Calculated properties

formula & symmetry & case & theory & remark & result \\
\hline
sapphire (Al$_{2}$O$_{3}$) & - & vacancy–Ge defect pair (V$_{\mathrm{Al}}$–Ge$_{\mathrm{Al}}$), charge 0, spin 1, about C1 symmetry, nucleus: Ge with 6 O at 1.84 to 1.95 Å, part of the defect, 3.81 Å from the atom with the most spin & r²SCAN on HSE06 geometries & the ground state is unsure & e²qQ/h of ⁷³Ge -7.26 MHz; spin density integrated over the atom's Voronoi cell 0.000 electrons \\
alpha-quartz SiO$_{2}$ & - & N–Ge defect pair (N$_{\mathrm{O}}$–Ge$_{\mathrm{Si}}$), charge +1, spin 1, about C1 symmetry, nucleus: Ge with 3 O at 1.70 to 1.71 Å and 1 N at 1.90 Å, part of the defect, 1.9 Å from the atom with the most spin & DD-PBE0 on HSE06 geometries & - & e²qQ/h of ⁷³Ge -60.2 MHz; spin density integrated over the atom's Voronoi cell -0.006 electrons \\
rutile GeO$_{2}$ & P4$_{2}$/mnm & O vacancy, charge +1, spin 1/2, about C2v symmetry, nucleus: Ge with 6 O at 1.87 to 1.91 Å, 3.42 Å from the atom with the most spin, mean of 4 alike & DD-PBE0 on HSE06 geometries & this charge is never the stable one & e²qQ/h of ⁷³Ge 16.8 MHz; spin density integrated over the atom's Voronoi cell 0.004 electrons \\
wurtzite GaN & P63mc & Ge on Ga's site next to a vacancy of Ga, charge -1, spin 1/2, about Cs symmetry, nucleus: Ge with 4 N at 1.79 to 1.91 Å, part of the defect, 5.12 Å from the atom with the most spin & PBEsol on HSE06 geometries & - & e²qQ/h of ⁷³Ge 35.9 MHz; spin density integrated over the atom's Voronoi cell 0.000 electrons \\
β-Si$_{3}$N$_{4}$ & - & vacancy–Ge defect pair (V$_{\mathrm{N}}$–Ge$_{\mathrm{Si}}$), charge -2, spin 1/2, on the N site with 3 Si at a mean 1.74 Å, about Cs symmetry, nucleus: Ge with 3 N at 2.01 to 2.15 Å and 2 Si at 2.43 Å, part of the defect and with the most spin & PBEsol on HSE06 geometries & - & e²qQ/h of ⁷³Ge 47.2 MHz; spin density integrated over the atom's Voronoi cell 0.305 electrons \\
4H-SiC & P63mc & Ge on Si's site next to interstitial H, 4H polytype, charge 0, spin 1/2, on the quasi-cubic site of Si, about Cs symmetry, nucleus: Ge with 4 C at 1.95 to 1.96 Å, part of the defect, 2.5 Å from the atom with the most spin & DD-PBE0 on HSE06 geometries & this charge is never the stable one & e²qQ/h of ⁷³Ge -1.94 MHz; spin density integrated over the atom's Voronoi cell 0.004 electrons \\
anatase TiO2 & I41/amd & Ge on Ti's site, charge +1, spin 1/2, about Cs symmetry, nucleus: Ge with 6 O at 1.83 to 1.97 Å, part of the defect, 1.97 Å from the atom with the most spin & DD-PBE0 on HSE06 geometries & - & e²qQ/h of ⁷³Ge 13.8 MHz; spin density integrated over the atom's Voronoi cell -0.008 electrons \\
c-In$_{2}$O$_{3}$ & - & F–Ge defect pair (F$_{\mathrm{i}}$–Ge$_{\mathrm{In}}$), charge +1, spin 1/2, on the In site with 6 O at a mean 2.18 Å, about C1 symmetry, nucleus: Ge with 6 O at 1.86 to 2.00 Å, part of the defect, 1.89 Å from the atom with the most spin & HSE06 & a lower, rearranged state exists & e²qQ/h of ⁷³Ge 17.9 MHz; η 0.64; spin density integrated over the atom's Voronoi cell -0.011 electrons; PAW-sphere s spin population of the atom -0.005 electrons; net p-electron spin within the atom's projector augmented-wave sphere -0.010 electrons; d-orbital spin population in the atom's PAW sphere -0.001 electrons \\